DFT results

Crystal, Space group, Functional, ΔHf [eV/atom]
NbOICl2, C2, r²SCAN+rVV10, -1.7